{"formula": "cobalt disilicide (CoSi₂)", "sg": "#225", "case": "free-standing (100) slab, 1.24 nm thick,, 9 atomic layers, both faces Si-terminated, with 7.1 O atoms/nm² adsorbed in an ordered layer on the top face", "xc": "RPBE on rescaled r²SCAN geometries", "remark": "not checked against measurements", "surface binding energy per adsorbed O atom with respect to ½ O₂ (negative if favourable, not ZPE-corrected) [eV]": -2.90}